Computed values

Q: What does r²SCAN give for neutral Ni$_\text{Si}$ in Ni$_2$Si in Pmmn (36-atom cell)?
A: The mean outward displacement of first-shell atoms from the defect site is 0.009 Å and the displacement d$_{max}$ of the most displaced host atom is 0.223 Å.

Q: What does r²SCAN give for neutral Zn$_\text{Hf}$ in HfPd$_5$Zn in P4/mmm (28-atom cell)?
A: The mean outward displacement of first-shell atoms from the defect site is -0.033 Å and the displacement d$_{max}$ of the most displaced host atom is 0.076 Å.

Task: estimate the r²SCAN result for a neutral Pt vacancy in Ba4PtPd2 in I-42d (28-atom cell).
Answer: mean outward displacement of first-shell atoms from the defect site 0.109 Å and displacement d$_{max}$ of the most displaced host atom 0.157 Å

Task: estimate the HSE result for neutral S$_\text{Se}$ (site 3 of 4) in Zn$_3$SSe$_2$ in Cm (36-atom cell).
Answer: mean outward displacement of first-shell atoms from the defect site -0.084 Å and displacement d$_{max}$ of the most displaced host atom 0.096 Å

Q: What does r²SCAN give for neutral V$_\text{Sc}$ in Sc$_2$GaAl$_2$N$_5$ in R$\bar{3}$m (40-atom cell)?
A: The mean outward displacement of first-shell atoms from the defect site is 0.091 Å and the displacement d$_{max}$ of the most displaced host atom is 0.101 Å.

Q: What does r²SCAN give for neutral V$_\text{La}$ (site 1 of 3) in CaLa$_3$Pt$_2$ in Pmc2$_1$ (24-atom cell)?
A: The mean outward displacement of first-shell atoms from the defect site is 0.153 Å and the displacement d$_{max}$ of the most displaced host atom is 0.531 Å.

Q: What does r²SCAN give for neutral V$_\text{N}$ in MgSc$_3$N in Pm$\bar{3}$m (35-atom cell)?
A: The mean outward displacement of first-shell atoms from the defect site is 0.089 Å and the displacement d$_{max}$ of the most displaced host atom is 0.089 Å.

Task: estimate the r²SCAN result for a neutral I-on-C antisite in Ba2CN2I2 in C2/m (28-atom cell).
Answer: mean outward displacement of first-shell atoms from the defect site 0.468 Å and displacement d$_{max}$ of the most displaced host atom 0.512 Å

Task: estimate the r²SCAN result for neutral V$_\text{Ba}$ in BaCoS$_2$O$_8$ in R$\bar{3}$ (48-atom cell).
Answer: mean outward displacement of first-shell atoms from the defect site 0.090 Å and displacement d$_{max}$ of the most displaced host atom 0.135 Å

Task: estimate the r²SCAN result for a neutral Nb vacancy in NiNbO4 in I41md (36-atom cell).
Answer: mean outward displacement of first-shell atoms from the defect site 0.087 Å and displacement d$_{max}$ of the most displaced host atom 0.252 Å

Q: What does r²SCAN give for neutral V$_\text{S}$ (site 2 of 8) in MgHg$_4$Zn$_3$S$_8$ in P3m1 (48-atom cell)?
A: The mean outward displacement of first-shell atoms from the defect site is -0.272 Å and the displacement d$_{max}$ of the most displaced host atom is 1.155 Å.

Task: estimate the r²SCAN result for neutral V$_\text{Co}$ (14-fold site) in Ti$_2$Co$_4$Al$_3$ in P$\bar{3}$m1 (36-atom cell) (remark: doubtful: the cell's symmetry or starting geometry may have kept it from a lower structure).
Answer: mean outward displacement of first-shell atoms from the defect site -0.099 Å and displacement d$_{max}$ of the most displaced host atom 1.157 Å

Task: estimate the r²SCAN+D3(BJ) result for neutral V$_\text{S}$ (next to 3 Hf) in HfSnS$_2$Te$_2$ in P3m1 (24-atom cell).
Answer: mean outward displacement of first-shell atoms from the defect site 0.052 Å and displacement d$_{max}$ of the most displaced host atom 0.053 Å

Task: estimate the r²SCAN result for neutral V$_\text{Br}$ in Zn$_2$PBr in I$\bar{4}$2d (32-atom cell).
Answer: mean outward displacement of first-shell atoms from the defect site -0.002 Å and displacement d$_{max}$ of the most displaced host atom 0.032 Å

Q: What does r²SCAN give for neutral Ga$_\text{Ni}$ in AgNi$_2$GaF$_8$ in Cmmm (24-atom cell)?
A: The mean outward displacement of first-shell atoms from the defect site is -0.136 Å and the displacement d$_{max}$ of the most displaced host atom is 0.302 Å.

Q: What does r²SCAN give for neutral V$_\text{Zn}$ (site 4 of 4) in Ta$_3$MoZn$_8$ in P3m1 (36-atom cell)?
A: The mean outward displacement of first-shell atoms from the defect site is -0.049 Å and the displacement d$_{max}$ of the most displaced host atom is 0.233 Å.

Q: What does r²SCAN give for a neutral Co antisite on the Ni site in CuCoNiS4 in No. 74 (supercell size: 28 atoms)?
A: The mean outward displacement of first-shell atoms from the defect site is -0.019 Å and the displacement d$_{max}$ of the most displaced host atom is 0.021 Å.

Task: estimate the r²SCAN result for neutral V$_\text{In}$ in TiCu$_9$In$_2$ in C2/m (36-atom cell).
Answer: mean outward displacement of first-shell atoms from the defect site -0.013 Å and displacement d$_{max}$ of the most displaced host atom 0.381 Å

Task: estimate the r²SCAN result for neutral V$_\text{Pt}$ in La$_2$PtAl$_3$ in R$\bar{3}$m (24-atom cell).
Answer: mean outward displacement of first-shell atoms from the defect site 0.133 Å and displacement d$_{max}$ of the most displaced host atom 0.144 Å

Task: estimate the r²SCAN result for neutral V$_\text{Sn}$ in SnSi$_3$Ge$_4$ in Fmm2 (32-atom cell).
Answer: mean outward displacement of first-shell atoms from the defect site -0.195 Å and displacement d$_{max}$ of the most displaced host atom 0.469 Å

Task: estimate the r²SCAN result for neutral V$_\text{O}$ (next to 2 Ca and 3 In) in CaIn$_2$O$_4$ in Cmcm (28-atom cell).
Answer: mean outward displacement of first-shell atoms from the defect site -0.006 Å and displacement d$_{max}$ of the most displaced host atom 0.145 Å

Q: What does GGA-PBEsol give for neutral Se$_\text{S}$ (site 3 of 4) in Cd$_8$S$_4$SeTe$_3$ in P1 (32-atom cell)?
A: The mean outward displacement of first-shell atoms from the defect site is 0.085 Å and the displacement d$_{max}$ of the most displaced host atom is 0.091 Å.

Q: What does GGA-PBEsol give for neutral V$_\text{Ni}$ (site 2 of 3) in SrLa$_2$Ni$_9$ in R$\bar{3}$m (36-atom cell)?
A: The mean outward displacement of first-shell atoms from the defect site is 0.065 Å and the displacement d$_{max}$ of the most displaced host atom is 0.286 Å.

Task: estimate the r²SCAN result for neutral V$_\text{P}$ (next to 4 Nb and 2 Ta) in TaNbAsP in Pc (32-atom cell).
Answer: mean outward displacement of first-shell atoms from the defect site 0.047 Å and displacement d$_{max}$ of the most displaced host atom 0.066 Å

Q: What does GGA-PBEsol give for neutral V$_\text{Co}$ (next to 7 Al, 6 Co and 1 Nb) in NbCo$_6$Al$_5$ in Cmmm (36-atom cell)?
A: The mean outward displacement of first-shell atoms from the defect site is -0.019 Å and the displacement d$_{max}$ of the most displaced host atom is 0.099 Å.

Task: estimate the GGA-PBEsol result for neutral V$_\text{Pt}$ in Co$_2$PtNi$_3$ in C2/m (36-atom cell).
Answer: mean outward displacement of first-shell atoms from the defect site -0.065 Å and displacement d$_{max}$ of the most displaced host atom 0.079 Å

Q: What does r²SCAN+rVV10 give for neutral V$_\text{S}$ (6-fold site) in Mn$_2$Ga$_2$S$_5$ in P$\bar{3}$m1 (36-atom cell) (remark: not the ground state)?
A: The mean outward displacement of first-shell atoms from the defect site is 0.016 Å and the displacement d$_{max}$ of the most displaced host atom is 0.097 Å.

Q: What does r²SCAN+D3(BJ) give for neutral V$_\text{Te}$ (site 3 of 4) in Zr$_3$TiTe$_8$ in C2/m (24-atom cell)?
A: The mean outward displacement of first-shell atoms from the defect site is 0.318 Å and the displacement d$_{max}$ of the most displaced host atom is 0.414 Å.

Q: What does r²SCAN give for neutral Se$_\text{Pd}$ (site 2 of 3) in Pd$_3$AgSe$_6$ in R3 (40-atom cell)?
A: The mean outward displacement of first-shell atoms from the defect site is 0.112 Å and the displacement d$_{max}$ of the most displaced host atom is 0.148 Å.

Task: estimate the r²SCAN result for a neutral In vacancy (site 3 of 3) in In3Al2N3P2 in Cm (30-atom cell).
Answer: mean outward displacement of first-shell atoms from the defect site -0.110 Å and displacement d$_{max}$ of the most displaced host atom 0.661 Å

Q: What does r²SCAN give for neutral V$_\text{B}$ (site 3 of 3) in Mo$_2$Ir$_3$B$_5$ in Imm2 (50-atom cell)?
A: The mean outward displacement of first-shell atoms from the defect site is -0.050 Å and the displacement d$_{max}$ of the most displaced host atom is 0.090 Å.

Q: What does r²SCAN give for a neutral Si vacancy (site 1 of 5) in GeSi11 in P31m (36-atom cell)?
A: The mean outward displacement of first-shell atoms from the defect site is -0.104 Å and the displacement d$_{max}$ of the most displaced host atom is 0.259 Å.